| formula | space group | case | method | remark | result |
|---|---|---|---|---|---|
| MgAl4 | I4/mmm | - | vdW-DF-cx | doubtful | mean density of states in a window of roughly ±0.2 eV centred on EF 0.389 states/eV per atom |
| Nd2SbO2 | I4/mmm | - | GGA-PBE | doubtful: the run may have ended in a false, metastable or unconverged electronic or spin state | mean density of states in a window of roughly ±0.2 eV centred on EF 2.868 states/eV per atom; DOS spin polarization near EF 94.26 %; maximum spin magnetic moment on a single atom 2.898 Bohr magnetons |
| TiNbGa2 | Pmmm | -1.5% (001) biaxial strain | SCAN | - | mean density of states in a window of roughly ±0.2 eV centred on EF 0.417 states/eV per atom; ⟨vF⟩ 5.396 10⁵ m/s; ΔE vs. the undeformed cell 6.738 meV/atom; average in-plane stress (σxx + σyy)/2 (tensile > 0) -4.897 GPa |
| Ni4SiGe3 | Pm | +3% biaxial strain in the (100) plane, other dimensions held | GGA-PBE | - | mean density of states in a window of roughly ±0.2 eV centred on EF 0.325 states/eV per atom; average in-plane stress (σxx + σyy)/2 (tensile > 0) 7.259 GPa |
| KAlNb2O6 | P4/mmm | - | GGA-PBE | - | mean density of states in a window of roughly ±0.2 eV centred on EF 0.203 states/eV per atom |
| PbSnS3 | R3m | +2.4% biaxial strain in the (0001) plane, other dimensions held | rev-vdW-DF2 | - | mean density of states in a window of roughly ±0.2 eV centred on EF 0.194 states/eV per atom; average in-plane stress (σxx + σyy)/2 (tensile > 0) 2.397 GPa |
| LaNdH6 | R-3m | - | GGA-PBE | doubtful | mean density of states in a window of roughly ±0.2 eV centred on EF 0.176 states/eV per atom; DOS spin polarization near EF 85.84 % |
| silver (Ag) | Fm-3m | - | r²SCAN | - | mean density of states in a window of roughly ±0.2 eV centred on EF 0.262 states/eV per atom; ⟨vF⟩ 14.62 10⁵ m/s |